DFT results

Calculations on Zr3Sc2MgN6 [C2/m] with r2SCAN yield an ε2 at 0.5 eV excluding the intraband (Drude) term of 16, an ε2 at 0.75 eV excluding the intraband (Drude) term of 6.4, an ε2 at 1 eV excluding the intraband (Drude) term of 2.8, an ε2 at 1.25 eV excluding the intraband (Drude) term of 1.7, an ε2 at 1.5 eV excluding the intraband (Drude) term of 0.86 and an ε2 at 2 eV excluding the intraband (Drude) term of 0.43.